Computed values

Within r2SCAN meta-GGA, a (211)-oriented surface of Sr10Ca2Ga4Al10O32Te [I-4] (remark: may be polar) is found to have a γ_surf of 1.13 J m⁻².

A (0001)-oriented surface of Th2BeGa2Si3 [P63/mmc] was studied in r2SCAN meta-GGA, where its γ_surf equals 0.43 J m⁻².

Within r2SCAN meta-GGA, a (100)-oriented surface of Zr3O3N2 [Cmcm] is found to have a γ_surf of 1.21 J m⁻².

Within r2SCAN meta-GGA, the (111) surface of Cd16Be3PdS20 [I-4] (remark: may be polar) is found to have a γ_surf of 0.58 J m⁻².

Within r2SCAN meta-GGA, a (013)-oriented surface of Zr6ON2 [Pnnm] is found to have a γ_surf of 2.45 J m⁻².

The (10-1) surface of Eu2HoTaO6 [P21/c] was studied in r2SCAN meta-GGA, where its γ_surf equals 1.28 J m⁻².

Within r²SCAN+rVV10, the (10-10) surface of AlSb3 [P63mc] is found to have a γ_surf of 0.21 J m⁻².

A (10-14)-oriented surface of L11 NiCu was studied in r2SCAN meta-GGA, where its γ_surf equals 2.16 J m⁻².

The (001) surface of Cu2WTe4 [P-421c] was studied in r²SCAN+rVV10, where its γ_surf equals 0.13 J m⁻².

A (110)-oriented surface of Li3LaN2 [I-42d] was studied in r2SCAN meta-GGA, where its γ_surf equals 0.29 J m⁻².

A (21-30)-oriented surface of Nb3S4 [P63/m] was studied in r2SCAN meta-GGA, where its γ_surf equals 0.93 J m⁻².

A (10-11)-oriented surface of V2AlC MAX phase was studied in r2SCAN meta-GGA, where its γ_surf equals 2.53 J m⁻².